{"compound": "pair of neutral Zn and Pd atoms in vacuum", "system": "lowest-energy state found, μ > 0 for Pd(δ+) polarity", "method": "scalar-relativistic r2SCAN", "permanent dipole moment (PDM) at R = 0.7 Å [D]": -0.10, "permanent dipole moment (PDM) at R = 0.8 Å [D]": -0.06, "permanent dipole moment (PDM) at R = 0.9 Å [D]": -0.24, "permanent dipole moment (PDM) at R = 1 Å [D]": -0.41, "permanent dipole moment (PDM) at R = 1.1 Å [D]": -0.25, "permanent dipole moment (PDM) at R = 1.2 Å [D]": 0.34}
{"compound": "gaseous GeMe(OH)2", "system": "name: dihydroxo(methyl)germanium", "method": "ωB97M-V without VV10//ωB97X-D3(BJ)", "electric dipole moment [D]": 2.02}
{"compound": "gaseous AlC4Cl2H10NO, the monomer of Al2(dmae)2Cl4", "system": "from the crystal with space group P21/c, 2 formula units per primitive cell, hypothetical packing copied from the Ga analogue", "method": "rev-vdW-DF2", "electric dipole moment [D]": 6.88, "lowest harmonic frequency ω_min [cm-1]": 55}
{"compound": "gaseous SnH3(SH)", "system": "name: trihydrido(sulfanyl)tin", "method": "ωB97M-V without VV10//ωB97X-D3(BJ)", "electric dipole moment [D]": 1.45}
{"compound": "gaseous AsO2I", "system": "name: iododioxoarsenic", "method": "ωB97M-V without VV10//ωB97X-D3(BJ)", "electric dipole moment [D]": 3.38}
{"compound": "gaseous Ru(C14H20Si2) (C14H20Si2 has SMILES C[Si](C)(c1ccc[cH-]1)[Si](C)(C)[c-]1cccc1)", "system": "from the crystal with space group P21/c, 4 formula units per primitive cell, hypothetical packing copied from the Os analogue", "method": "rev-vdW-DF2", "electric dipole moment [D]": 0.10, "mean bond length ⟨d(Ru–C)⟩ [Å]": 2.184}
{"compound": "pair of neutral Li and O atoms in vacuum", "system": "lowest-energy state found, μ > 0 for O(δ+) polarity", "method": "scalar-relativistic r2SCAN", "permanent dipole moment (PDM) at R = 0.25 Å [D]": 3.79, "permanent dipole moment (PDM) at R = 0.3 Å [D]": 3.38, "permanent dipole moment (PDM) at R = 0.35 Å [D]": 3.07, "permanent dipole moment (PDM) at R = 0.4 Å [D]": 2.85, "permanent dipole moment (PDM) at R = 0.45 Å [D]": 2.70, "permanent dipole moment (PDM) at R = 0.5 Å [D]": 2.61}
{"compound": "gaseous Rh(chd)", "system": "name: (1,3-cyclohexadiene)rhodium", "method": "ωB97M-V without VV10//ωB97X-D3(BJ)", "electric dipole moment [D]": 0.84}
{"compound": "an isolated pair of neutral Ge and Ag atoms", "system": "lowest electronic state found, positive if the Ag end is positive", "method": "scalar-relativistic r2SCAN", "permanent dipole moment (PDM) at R = 0.3 Å [D]": -1.81, "permanent dipole moment (PDM) at R = 0.35 Å [D]": -0.52, "permanent dipole moment (PDM) at R = 0.4 Å [D]": -1.06, "permanent dipole moment (PDM) at R = 0.45 Å [D]": -0.24, "permanent dipole moment (PDM) at R = 0.5 Å [D]": -1.48, "permanent dipole moment (PDM) at R = 0.6 Å [D]": -1.86}
{"compound": "pair of neutral V and Bi atoms in vacuum", "system": "lowest-energy state found, μ > 0 for Bi(δ+) polarity", "method": "scalar-relativistic r2SCAN", "permanent dipole moment (PDM) at R = 0.3 Å [D]": -2.95, "permanent dipole moment (PDM) at R = 0.35 Å [D]": 2.40, "permanent dipole moment (PDM) at R = 0.4 Å [D]": 2.54, "permanent dipole moment (PDM) at R = 0.45 Å [D]": 0.63, "permanent dipole moment (PDM) at R = 0.5 Å [D]": -2.51, "permanent dipole moment (PDM) at R = 0.6 Å [D]": -3.47}
{"compound": "gaseous IrH(CH2CHCH2)(NH2)(CO)2", "method": "ωB97X-D3(BJ)", "remark": "a species has a lower, rearranged form", "electric dipole moment [D]": 1.64}
{"compound": "gaseous VOBr", "system": "name: bromooxovanadium", "method": "ωB97M-V without VV10//ωB97X-D3(BJ)", "electric dipole moment [D]": 2.76}
{"compound": "gaseous C3H6Cl6Ge3 (SMILES [Cl][Ge]1([Cl])[CH2][Ge]([Cl])([Cl])[CH2][Ge]([Cl])([Cl])[CH2]1)", "system": "from the crystal with space group P-1, 2 formula units per primitive cell, hypothetical packing copied from the Si analogue", "method": "rev-vdW-DF2", "electric dipole moment [D]": 2.71, "lowest harmonic frequency ω_min [cm-1]": 36, "mean bond length ⟨d(Ge–Cl)⟩ [Å]": 2.160, "mean bond length ⟨d(Ge–C)⟩ [Å]": 1.955}
{"compound": "gaseous GaMe2Ph", "system": "name: dimethyl(phenyl)gallium", "method": "ωB97M-V without VV10//ωB97X-D3(BJ)", "electric dipole moment [D]": 0.03}
{"compound": "gaseous HfCp(OMe)3", "method": "PBE0-D3(BJ)", "molecular dipole moment [D]": 1.31, "HOMO level [eV]": -6.97, "theoretical HOMO/LUMO gap, ΔE_H-L [eV]": 6.74, "vibrational zero-point energy [kJ mol⁻¹]": 546.5, "S⦵(298 K) [J/(mol K)]": 551, "strongest infrared absorption peak, harmonic wavenumber [cm-1]": 1221}
{"compound": "an isolated pair of neutral Ca and Y atoms", "system": "lowest electronic state found, positive if the Y end is positive", "method": "scalar-relativistic r2SCAN", "permanent dipole moment (PDM) at R = 1.2 Å [D]": 0.17, "permanent dipole moment (PDM) at R = 1.3 Å [D]": 0.06, "permanent dipole moment (PDM) at R = 1.4 Å [D]": -0.22, "permanent dipole moment (PDM) at R = 1.5 Å [D]": -0.53, "permanent dipole moment (PDM) at R = 1.6 Å [D]": -0.77, "permanent dipole moment (PDM) at R = 1.8 Å [D]": -0.92}
{"compound": "gaseous AlF(NH2)2", "system": "name: diamidofluoroaluminium", "method": "ωB97M-V without VV10//ωB97X-D3(BJ)", "electric dipole moment [D]": 2.32}
{"compound": "gaseous BCl2(O2CH)", "system": "name: dichloro(formato)borane", "method": "ωB97M-V without VV10//ωB97X-D3(BJ)", "electric dipole moment [D]": 1.83}
{"compound": "pair of neutral Sc and Bi atoms in vacuum", "system": "lowest-energy state found, μ > 0 for Bi(δ+) polarity", "method": "scalar-relativistic r2SCAN", "permanent dipole moment (PDM) at R = 1.3 Å [D]": -2.15, "permanent dipole moment (PDM) at R = 1.4 Å [D]": -2.33, "permanent dipole moment (PDM) at R = 1.5 Å [D]": -2.17, "permanent dipole moment (PDM) at R = 1.6 Å [D]": -1.88, "permanent dipole moment (PDM) at R = 1.8 Å [D]": -2.18, "permanent dipole moment (PDM) at R = 2 Å [D]": -3.65}
{"compound": "pair of neutral F and Ar atoms in vacuum", "system": "lowest-energy state found, μ > 0 for Ar(δ+) polarity", "method": "scalar-relativistic r2SCAN", "permanent dipole moment (PDM) at R = 0.8 Å [D]": -1.00, "permanent dipole moment (PDM) at R = 0.9 Å [D]": -0.85, "permanent dipole moment (PDM) at R = 1 Å [D]": -0.63, "permanent dipole moment (PDM) at R = 1.1 Å [D]": -0.56, "permanent dipole moment (PDM) at R = 1.2 Å [D]": -0.65, "permanent dipole moment (PDM) at R = 1.3 Å [D]": -0.36}
{"compound": "gaseous GaFBr", "system": "name: bromofluorogallium", "method": "ωB97M-V without VV10//ωB97X-D3(BJ)", "electric dipole moment [D]": 2.12}
{"compound": "gaseous Y2(C4H14NSi2)6 (C4H14NSi2 has SMILES C[SiH](C)[N-][SiH](C)C)", "system": "from the crystal with space group P-1, 2 formula units per primitive cell", "method": "rev-vdW-DF2", "electric dipole moment [D]": 1.65, "lowest harmonic frequency ω_min [cm-1]": 18, "mean bond length ⟨d(Y–N)⟩ [Å]": 2.362, "mean bridged Y-Y distance [Å]": 3.636}
{"compound": "gaseous Ru(PF3)5", "method": "PBE0-D3(BJ)", "molecular dipole moment [D]": 0.01, "HOMO level [eV]": -7.51, "theoretical HOMO/LUMO gap, ΔE_H-L [eV]": 6.12, "vibrational zero-point energy [kJ mol⁻¹]": 143.1, "S⦵(298 K) [J/(mol K)]": 707, "strongest infrared absorption peak, harmonic wavenumber [cm-1]": 929}
{"compound": "pair of neutral O and Co atoms in vacuum", "system": "lowest-energy state found, μ > 0 for Co(δ+) polarity", "method": "scalar-relativistic r2SCAN", "permanent dipole moment (PDM) at R = 0.125 Å [D]": -0.95, "permanent dipole moment (PDM) at R = 0.15 Å [D]": 0.08, "permanent dipole moment (PDM) at R = 0.2 Å [D]": 1.23, "permanent dipole moment (PDM) at R = 0.25 Å [D]": 1.15, "permanent dipole moment (PDM) at R = 0.3 Å [D]": 0.67, "permanent dipole moment (PDM) at R = 0.35 Å [D]": 0.01}